Computed values

crystal  symmetry  case  theory  remark  result
Zn4S2TeSe  P-4m2  2/2 SL  DFT-PBE  -  hole eff. mass (directional harmonic avg.) 0.326 mₑ
SnTiSe4  I-4  -  r2SCAN+rVV10  -  hole eff. mass (directional harmonic avg.) 0.729 mₑ
NaAgTe  P4/nmm  -  DFT-PBE  -  hole eff. mass (directional harmonic avg.) 0.176 mₑ; highest Γ-point phonon frequency of the simulation cell 136.2 1/cm
AlGaP2  P-4m2  3/3 SL  PBE+D3  -  hole eff. mass (directional harmonic avg.) 0.284 mₑ
ZnGeAsP  P-4  2/2 SL  DFT-PBE  -  hole eff. mass (directional harmonic avg.) 0.104 mₑ
Li2TaNbO6  R3  2/2 SL  DFT-PBEsol  -  hole eff. mass (directional harmonic avg.) 1.895 mₑ
Mg2STe  R3m  -  DFT-PBEsol  doubtful  hole eff. mass (directional harmonic avg.) 0.423 mₑ
Zn2TeSe  P3m1  -  DFT-r2SCAN  -  hole eff. mass (directional harmonic avg.) 0.277 mₑ
In2AlGaO6  R3  -  DFT-PBE  -  hole eff. mass (directional harmonic avg.) 1.753 mₑ
cesium cadmium tribromide (CsCdBr3)  P63/mmc  -  DFT-PBEsol  doubtful  hole eff. mass (directional harmonic avg.) 0.921 mₑ
marcasite-type osmium diphosphide  -  -  DFT-r2SCAN  doubtful  hole eff. mass (directional harmonic avg.) 0.931 mₑ
Mg3AsP  P3m1  1/1 SL  GLLB-SC  -  hole eff. mass (directional harmonic avg.) 0.320 mₑ
Mg2ZnCdHg2Te6  Pmn21  2/2 SL  DFT-r2SCAN  -  hole eff. mass (directional harmonic avg.) 0.234 mₑ
WMoSe2S2  P-6m2  2/2 SL  DFT-PBE  -  hole eff. mass (directional harmonic avg.) 0.750 mₑ
MgZnSi2S6  P1  1/1 SL  DFT-PBEsol  doubtful  hole eff. mass (directional harmonic avg.) 1.522 mₑ
CdZnSeTe  P3m1  -  DFT-PBEsol  -  hole eff. mass (directional harmonic avg.) 0.186 mₑ
In3GaTe2S2  P3m1  -  PBE+D3(BJ)  -  hole eff. mass (directional harmonic avg.) 0.225 mₑ
Pb3CdSe4  C2/m  -  DFT (LDA)  -  hole eff. mass (directional harmonic avg.) 0.153 mₑ
Zn4Se2TeS  Pm  1/1 SL  SCAN  -  hole eff. mass (directional harmonic avg.) 0.314 mₑ
Sn4TeSeS6  C2  2/2 SL  DFT (LDA)  doubtful  hole eff. mass (directional harmonic avg.) 1.874 mₑ
HgMgSe2  P63mc  -  DFT-r2SCAN  -  hole eff. mass (directional harmonic avg.) 0.217 mₑ
Mo2SSe3  P3m1  -  PBE+D3(BJ)  -  hole eff. mass (directional harmonic avg.) 0.888 mₑ
H2CaCdO2Cl2  P3m1  3/3 SL  DFT-PBE  doubtful  hole eff. mass (directional harmonic avg.) 2.047 mₑ
tetragonal potassium metaniobate  -  -  DFT-PBEsol  doubtful  hole eff. mass (directional harmonic avg.) 1.481 mₑ
HCdOBr  P63mc  -  DFT-PBE  -  hole eff. mass (directional harmonic avg.) 1.087 mₑ
palladium diarsenide (PdAs2)  C2/c  -  DFT-PBE  -  hole eff. mass (directional harmonic avg.) 0.201 mₑ; Voigt–Reuss–Hill shear modulus 37.86 GPa; Hill-averaged Young's modulus 97.01 GPa; Poisson's ratio from the Hill-averaged bulk and shear moduli 0.281; polycrystalline longitudinal elastic wave velocity v_l 4.260 km s⁻¹; polycrystalline transverse sound velocity 2.350 km s⁻¹
LaYLuAlO6  R3  1/1 SL  DFT-r2SCAN  -  hole eff. mass (directional harmonic avg.) 2.586 mₑ
lanthanum scandium oxide (LaScO3)  P63/mmc  -  DFT-PBE  doubtful  hole eff. mass (directional harmonic avg.) 1.974 mₑ
SnPtS4  C2/m  -  DFT-PBEsol  doubtful  hole eff. mass (directional harmonic avg.) 0.500 mₑ
Mg2PI  R3m  -  DFT-PBEsol  doubtful  hole eff. mass (directional harmonic avg.) 0.423 mₑ
HfZrPd2Sn2  P-4m2  2/2 SL  DFT-PBEsol  -  hole eff. mass (directional harmonic avg.) 0.540 mₑ
Sn2SeS3  C2  -  DFT-PBEsol  -  hole eff. mass (directional harmonic avg.) 0.510 mₑ